Calculated properties

r²SCAN gives the (101) face of titania (TiO₂) in No. 141 (anatase structure, 17.6 Å slab, relaxed in the 1×1 cell, cut between atomic planes 1.18 Å apart, with O outermost on both sides, for the Ti atom 1.42 Å below the outermost atom) (remark: may depend on the slab's thickness) an out-of-plane displacement Δz from the bulk site (positive outward) of 0.17 Å, an in-plane shift Δr_∥ from the bulk lattice site of 0.12 Å, a partial charge from Bader analysis of 2.33 e and a d_min(Ti-O) of 1.848 Å.
optB88-vdW//rev-vdW-DF2 predicts that SiI₃OCH(CH₃)₂/Ti₅Si₃(0001) with mixed Si/Ti termination (remark: the same calculation in rev-vdW-DF2 missed its lab check; the program warned about an electronic state; an adsorbate has partly split) has a binding energy to the surface (negative if bound) of -3.38 eV and a formation energy against CH₄(g), H₂O(g), SiH₄(g), HI(g) and H₂(g) of -4.35 eV.
rev-vdW-DF2 gives subsurface F_i in NiSi₂(111) (Si termination) (the most weakly bound atom of an adsorbed layer of 9.8 F atoms/nm² (5 per cell), with the others left on the surface, most stable site up to 2.58 Å deep) (remark: this method missed its lab check on pure metals; reference state: metastable, as a structure with another adatom moved lies lower) a ΔE relative to on-surface F of 2.23 eV.
r2SCAN-D4/SMD//B3LYP-D4 predicts that the aqueous reaction in which HF breaks the Ge-Ge bond of the Ge model cluster Ge(GeH₃)(OH)F-GeH₃ (3 further explicit waters, etchant at 1 mol/L, associative path) (remark: this method missed its lab check) has a G(reactant complex) − G(separated reactants) at 25 °C of 16.3 kJ mol⁻¹, a Gibbs free energy of the first intermediate (adduct) relative to the separated reactants at 25 °C of 27.9 kJ mol⁻¹, a free energy of the Ge–Ge cleavage transition state TS2 at 25 °C relative to the reactants at infinite separation of 131.9 kJ mol⁻¹, a Gibbs energy of the 2nd intermediate with respect to the infinitely separated reactants at 25 °C (bond ruptured, new group attached to the centre) of 120.4 kJ mol⁻¹ and a relative free energy of the product complex (PC) at 25 °C, with the sum of the isolated reactants set to zero of 5.0 kJ mol⁻¹.
HSE06 gives the Si_Al defect in theta-aluminum oxide in No. 12 (on the Al site with 4 O neighbours at a mean 1.77 Å, net spin 1 μB at charge 0 and 0 μB at charge -1) (remark: one charge is never the lowest (negative U); such energies were too low in their lab check) a vertical photoionization energy for electron emission from charge state -1 of 2.40 eV and a vertical emission energy for recombination of a valence band hole with the defect in charge state -1 of 4.18 eV.
r²SCAN gives amorphous indium tantalum oxide (In:Ta = 5:1 in atomic ratio) with interstitial hydrogen (remark: a learned potential made the glass; probably too shallow; leaves out levels buried in the valence band) a standard deviation across sites of the occupied Kohn–Sham hydrogen level, in the -1 charge state of 0.19 eV.
HSE06 gives the Nᵢ defect in baddeleyite (zirconium dioxide) (net spin 0 μB at charge -1 and 1 μB at charge -2) (remark: a lower electronic state was found; one charge is never the lowest (negative U); such energies were too low in their lab check) a vertical photoionization energy for electron emission from charge state -2 of 4.00 eV.
r²SCAN gives an In atom (bonded to 4 O; 3.18 Å from the defect) at interstitial H (charge +1; as a hydroxyl; nearest metals In at 2.6 Å, Ga at 2.7 Å, In at 2.7 Å, In at 2.9 Å and In at 3.0 Å) in a-InGaZnO (In:Ga:Zn = 3:1:1) (remark: such values missed their lab check, which had only other elements; a learned potential made the glass; the sign means little, as η is near 1) a ¹¹⁵In C_Q of -296 MHz and a quadrupole asymmetry parameter η of 0.95.
r2SCAN+rVV10 predicts that a C atom (bonded to 3 H and Si; one of 3 alike) of intact adsorbed SiMe3Cl on bare (010) β-Ga₂O₃ (coverage 0.73 per nm²) (remark: the surface is metastable, as it has a lower form; at best metastable, as a reacted form is lower) has a r(C-H) of 1.09 Å, a r(C-Si) of 1.85 Å and a height z (z = 0 at the top heavy atom of the adsorbate-free surface) of 4.7 Å.
HSE06 on r2SCAN geometries gives an O atom (bonded to 1 In, 1 Ga and 2 Zn; 3.38 Å from the defect) at an O vacancy (charge +2; the missing O was bonded to 2 In and 1 Ga; nearest metals Ga at 2.0 Å, In at 2.4 Å, In at 2.4 Å, Zn at 3.1 Å and Ga at 3.3 Å) in a-InGaZnO (In:Ga:Zn = 2:1:2) (remark: such values missed their lab check; a learned potential made the glass) a ¹⁷O quadrupolar coupling constant C_Q of 3.09 MHz.
LC-ωPBE-D3(BJ)/SMD//B3LYP-D4 predicts that the conversion of S(O)₂(OH)(OOH) and Ge(OH)(GeH₃)₃ to H₂SO₄ and Ge(OH)(GeH₃)₂(OGeH₃) in an aqueous medium (undissociated molecules at 1 mol/L in pure water, no explicit solvent) (remark: checked against only a few measurements) has a ΔG of reaction (25 °C) of -387.2 kJ mol⁻¹.
HSE06 gives the Mg_Hf–F_O pair in ordered Hf₀.₅Zr₀.₅O₂ in No. 7 (polar orthorhombic phase, Hf and Zr in alternate (001) planes, charge 0, spin 1/2, on the O site with 1 Hf and 2 Zr at a mean 2.11 Å, about C1 symmetry, nucleus: Zr with 7 O at 2.01 to 2.27 Å, 2.27 Å from the atom with the most spin) (remark: this charge is never the stable one) a quadrupolar coupling constant of ⁹¹Zr of -34.9 MHz, a η of 0.54, a N↑ − N↓ in the atom's Voronoi cell of -0.010 electrons, a s-projected spin magnetization within the atom's PAW sphere of -0.002 electrons and a d-orbital spin population in the atom's PAW sphere of -0.008 electrons.
HSE06 predicts that the F_O–F_O pair in polar orthorhombic hafnia in No. 29 (charge +1, spin 1/2, on the O site with 3 Hf at a mean 2.10 Å and the O site with 3 Hf at a mean 2.10 Å, about C1 symmetry, nucleus: F with 3 Hf at 2.14 to 2.31 Å, part of the defect, 2.31 Å from the atom with the most spin) (remark: this charge is never the stable one; the electron may be partly the host's own; in a test radical the isotropic part was over 25% off the all-electron value) has an a_iso(¹⁹F) of 183 MHz and a ¹⁹F dipolar hyperfine coupling T (A∥ = A_iso + 2T) of 32.8 MHz.
RPBE on r2SCAN geometries gives Os diffusion by exchange with a vacancy in tungsten (W) in No. 229 (on W's site, paired with a vacancy of W) (remark: not checked against measurements) a 3D migration barrier of 1.56 eV, an energy of the highest solute–vacancy exchange transition state above the lowest-energy solute–vacancy pair of 1.42 eV and a binding energy of the solute–vacancy pair (positive values mean binding) of 0.48 eV.
r²SCAN gives the bound F–vacancy pair, with the vacancy on the N site, in Ta₄N₃ in No. 139 (the lowest of the inequivalent N sites, F next to 5 Ta and 4 N) a d_min(F-Ta) of 2.06 Å, a d_min(F-N) of 2.62 Å and a distance from F to the nearest ideal N lattice site (vacant) of 0.64 Å.
r2SCAN on r2SCAN+rVV10 geometries gives an O atom (in C5CrO5; bonded to C; accepting an H bond from O; one of 4 alike) of the adsorbed product of the step Cr(CO)6 → Cr(CO)5* + CO on α-cristobalite SiO₂(101) with 4.9 Q³ silanols/nm² (coverage 0.61 per nm²) (remark: the product may have lower forms) an atoms-in-molecules (AIM) charge on O in the ground state of -1.18 e, a Q_Bader of O (final state, incl. core-hole charge) of -0.71 e, a screening electrons gained by the adsorbate with the core hole (Bader count, which overstates charge transfer) of 0.08 and a highest minus lowest initial-state O 1s core-level shift (CLS) among like atoms of 0.11 eV.
r2SCAN+rVV10 gives polar orthorhombic (Pca21) Hf₀.₂₅Zr₀.₇₅O₂ with Y on 6.25% of the cation sites and compensating vacancies on 1.56% of the O sites (stress-free, one quasi-random Zr23Hf7Y2O63 cell, single domain, axis 1 the long one and 3 along the polarization as counted from fluorite) (remark: not checked against measurements) an elastic tensor component C11 of 366 GPa, an elastic tensor component C22 of 378 GPa, an elastic tensor component C33 of 373 GPa, an elastic tensor component C23 of 125 GPa, an elastic tensor component C13 of 114 GPa and an elastic tensor component C12 of 147 GPa.
HSE06 on r2SCAN geometries predicts that Ga-site-doped GaP (F-43m) with 7.7×10²⁰ Si atoms per cm³ (3.12% of that sublattice) (periodic array of neutral dopants, at the undoped r2SCAN lattice, no spin-orbit coupling) (remark: this method missed its lab check) has an optical mass for the same number of electrons added to the frozen bands of the undoped host of 0.420 mₑ and an unscreened plasmon energy of the undoped host at matched electron density in the rigid-band approximation (RBA) of 1.59 eV.
r²SCAN predicts that an O atom (bonded to 1 In and 3 Zn; 3.45 Å from the defect) at interstitial H (charge -1; as a hydroxyl; nearest metals Zn at 2.4 Å, Zn at 2.4 Å, Zn at 2.4 Å, Zn at 2.4 Å and In at 2.5 Å) in amorphous In-Zn mixed oxide with a molar In-to-Zn ratio of 1:2 (remark: not checked against measurements; a learned potential made the glass; it may ionize in a larger cell; metals trap two of the electrons, and in HSE06 such forms are almost never as stable as charge +1; without the cell's charged background, about 0.2 eV higher per unit of positive charge; with the core hole its sign may differ) has an initial-state O 1s core-level binding energy shift relative to the O average in the defect-free film of -0.45 eV and a defect-induced initial-state shift in the O 1s binding energy of the same atom of -0.40 eV.
PBEsol on HSE06 geometries predicts that a Ge vacancy (charge 0; 7.7 Å into the Si0.75Ge0.25 from the interface; nearest its centre are Ge at 2.0 Å, Si at 2.1 Å and Si at 2.1 Å) in a stack of SiO₂ on strained Si₀.₇₅Ge₀.₂₅(001) lattice-matched in plane to Si (remark: atoms' shifts narrowly missed their lab check; one small model of the interface; the alloy is an ordered stand-in) has a defect-induced initial-state Si 2p CLS of a single atom at 3.7 Å from the centre of the defect of 0.24 eV, an initial-state contribution to the defect-induced Si 2p binding-energy shift ΔE_B, averaged over 4 atoms at a distance of 3.8 Å from the defect center of -0.04 eV, an initial-state contribution to the defect-induced Si 2p binding-energy shift ΔE_B, averaged over 4 atoms at a distance of 3.9 Å from the defect center of -0.07 eV and a defect-induced initial-state Ge 2p CLS of a single atom at 4.4 Å from the centre of the defect of -0.04 eV.
rev-vdW-DF2 predicts that the reaction RuCp2* → Ru(Cp)* + (Cp)* on Al-terminated RuAl(100) precovered with 6.2 CH3 per nm² (1.61 nm² cell) (remark: this method missed its lab check on clean surfaces' barriers; the saddle has no imaginary mode on a rigid slab; a lower path may have been missed; DFT didn't follow the whole path) has a forward barrier E_a,fwd, referenced to the adsorbed reactant of 2.30 eV and a transition-state level on the energy profile, with the gas-phase reactant as zero of 1.63 eV.
r2SCAN+rVV10 predicts that oxygen vacancy near the a-HfO₂/a-SiO₂ interface (model 2) (1.8 Å into the amorphous HfO2 from interface 1, total charge 0, reaction: among the atoms of the O vacancy + H2, a step that breaks Hf-O, Hf-O, Hf-H, Hf-H, Hf-O and Hf-O and forms Hf-H, Hf-H, Hf-O and Hf-H) (remark: one path at one site in one model; not checked against measurements) has an energy of the initial state with respect to the neutral site plus free H₂ of -1.14 eV and a final-state energy relative to the isolated neutral site and gas-phase H₂ of -1.88 eV.
r²SCAN gives a Zn atom (neighbours O at 1.94, 1.96, 2.00 and 2.09 Å; nearest metal Ga at 2.86 Å; 4.67 Å from the defect) at an O vacancy with one H 2.4 Å away (charge 0; as H on metal; the missing O was bonded to 1 Ga and 3 Zn; the metals nearest to the vacant site are Ga at 1.7 Å, Zn at 2.1 Å, Zn at 2.1 Å, Zn at 2.5 Å and Ga at 3.2 Å) in amorphous Ga-Zn mixed oxide with a molar Ga-to-Zn ratio of 1:5 (remark: a learned potential made the glass; this form is never the stable one in HSE06) a s-projected atomic spin population (PAW sphere) of 0.001 electrons, an α minus β p-electron population in the atom's PAW sphere of 0.001 electrons and a d-orbital spin population in the atom's PAW sphere of 0.002 electrons.
rev-vdW-DF2 gives an ordered monolayer of the phosphonic acid C6H7O3P (R-PO(OH)2 → RPO3* + H2, R = phenyl) on bare Ni(111) (3.85 molecules per nm², 2 per cell) (remark: not checked against measurements; uncertain by about 0.2 μB) a m_spin(coated FM slab) − m_spin(uncoated FM slab) of 0.5 μB per molecule.